First-principles data

| compound | case | theory | remark | initial-state O 1s core-level shift (CLS) from the mean O binding energy in the defect-free film [eV] | initial-state O 1s core-level shift (CLS) from the same atom's binding energy in the pristine structure [eV] |
|---|---|---|---|---|---|
| amorphous-phase InGaZnO₄ | O atom (of a hydroxyl; neighbours Zn at 2.00 Å (which has 4 O), Zn at 2.15 Å (4 O), In at 2.18 Å (6 O); H at 0.979 Å; 0.98 Å from the defect) at interstitial H (charge +1; as a hydroxyl; nearest metals Zn at 2.5 Å, Zn at 2.5 Å, In at 2.6 Å, Zn at 2.7 Å and Ga at 3.1 Å) | r2SCAN | not checked against measurements; a learned potential made the glass; includes a lasting rearrangement of the glass; without the cell's charged background, about 0.2 eV higher per unit of positive charge; with the core hole its sign may differ | 1.00 | 0.46 |